Computed values

DFT-r2SCAN run on Mn6ZnGeN2 (P4/mmm), (201) surface finished: surface energy per unit area = 1.32 J/m²
DFT-r2SCAN run on half-Heusler ZrPtSn(110) slab finished: surface energy per unit area = 1.92 J/m²
r2SCAN+rVV10 run on As2S5(111) slab (Fdd2, #43) (remark: may be polar) finished: surface energy per unit area = 0.27 J/m²
r2SCAN+rVV10 run on AgIn3As2S2(001) slab (P-4m2, #115) finished: surface energy per unit area = 0.37 J/m²
r2SCAN+U run on NdMg2FeO6(010) slab (Pc, #7) finished: surface energy per unit area = 1.12 J/m²
DFT-r2SCAN run on Fe8Co2Ga(20-1) slab (C2/m, #12) finished: surface energy per unit area = 2.34 J/m²
DFT-r2SCAN run on ZrNiGa(10-11) slab (P-62m, #189), no spin finished: surface energy per unit area = 2.00 J/m²
r2SCAN+rVV10 run on Rb5TlSe4 (Pmmn), (120) surface finished: surface energy per unit area = 0.31 J/m²
r2SCAN+rVV10 run on nickeline (NiAs) (P63/mmc), (20-21) surface, no spin finished: surface energy per unit area = 1.17 J/m²
DFT-r2SCAN run on triclinic CaGe2O5(110) slab finished: surface energy per unit area = 0.68 J/m²
DFT-r2SCAN run on SrLaMgRuO6(11-3) slab (Pc, #7) finished: surface energy per unit area = 1.41 J/m²
DFT-r2SCAN run on Ni10ZnP3(10-12) slab (P-3m1, #164), no spin finished: surface energy per unit area = 1.89 J/m²
DFT-r2SCAN run on Bi2(SO3)2(SO4) (C2/c, #15), (31-1) slab finished: surface energy per unit area = 0.25 J/m²
r2SCAN+rVV10 run on ZnInSbTe (R3m), (01-18) surface finished: surface energy per unit area = 0.47 J/m²
DFT-r2SCAN run on InTi4N3 (P63/mmc), (10-11) surface finished: surface energy per unit area = 1.88 J/m²
DFT-r2SCAN run on Ba3Ta4O12 (P-6m2), (11-21) surface finished: surface energy per unit area = 1.04 J/m²
DFT-r2SCAN run on MnSc2Se2S2 (Cm), (40-1) surface finished: surface energy per unit area = 0.54 J/m²
r2SCAN+rVV10 run on AsCl3(101) slab (P212121, #19) finished: surface energy per unit area = 0.13 J/m²
r2SCAN+rVV10 run on triclinic Na4P4O12·4H2O(01-1) slab finished: surface energy per unit area = 0.30 J/m²
DFT-r2SCAN run on CsClO3(01-11) slab (R3m, #160) finished: surface energy per unit area = 0.20 J/m²
DFT-r2SCAN run on Li2AgF6 (P42/mnm), (211) surface finished: surface energy per unit area = 0.39 J/m²
DFT-r2SCAN run on δ-Ni2Al3(01-12) slab, no spin finished: surface energy per unit area = 2.02 J/m²
DFT-r2SCAN run on Ca2CrNbO6(010) slab (P21/c, #14) finished: surface energy per unit area = 1.52 J/m²
DFT-r2SCAN run on CaWO4 (I41/a), (112) surface finished: surface energy per unit area = 0.67 J/m²
DFT-r2SCAN run on NiAs-type MnSe(10-11) slab (P63/mmc, #194) finished: surface energy per unit area = 0.58 J/m²
DFT-r2SCAN run on ordered TiGe0.75Si0.25(012) slab (P21/m, #11) finished: surface energy per unit area = 1.50 J/m²
DFT-r2SCAN run on Pt12Si5 (I4/m), (101) surface (remark: perhaps lowered by a distortion) finished: surface energy per unit area = 1.34 J/m²
DFT-r2SCAN run on LiFe3Ni12(110) slab (Im-3m, #229) finished: surface energy per unit area = 2.35 J/m²
DFT-r2SCAN run on AuIn2(331) slab (Fm-3m, #225) finished: surface energy per unit area = 0.67 J/m²
DFT-r2SCAN run on VGe2(10-10) slab (P6222, #180) finished: surface energy per unit area = 1.33 J/m²
DFT-r2SCAN run on ScFe6Ga6(001) slab (Immm, #71) finished: surface energy per unit area = 1.73 J/m²
DFT-r2SCAN run on K3SbO4(10-1) slab (P2/c, #13) finished: surface energy per unit area = 0.33 J/m²